Crystal & Space group & Theory & Largest principal Born effective charge of V [e] \\
\hline
Li3FeV4O12 & C2 & derived from Berry phases for the Born charges (r²SCAN+U) & 6.34 \\
triclinic CoV2O6 & - & derived from Berry phases for the Born charges (r²SCAN+U) & 5.91 \\
Rb2VO3 & Cmcm & derived from Berry phases for the Born charges (r²SCAN+U) & 4.33 \\
Ba2VO4 & P2_1/c & derived from Berry phases for the Born charges (r²SCAN+U) & 4.08 \\